## Ca2NCl (11-20) surface in P63/mmc, no. 194, 9.0 Å thick
HSE06 results
mean distance to the nearest neighbour: 2.429 Å
distance between the film's outermost nuclei: 8.296 Å
shortest distance between two atoms: 2.217 Å

## Fe2Ir9Ni in P4/mmm, no. 123, neutral Ni-site vacancy (V_Ni), 48-atom cell, chemical potentials of the pure elements
r2SCAN results
remark: doubtful: the cells may be in different spin or electronic states, so their differences needn't come from the stated change
defect formation energy: -3.61 eV

## Pt2CoPdNi12 in Fmm2
PBEsol results
volume: 11.3 Å³ per atom

## K2PbSn2Se4 in C2/m, Ge substituting for Sn, 1 in 12
HSE06 results
remark: doubtful: it includes the strain energy of another functional's geometry
substitution energy: 0.35 eV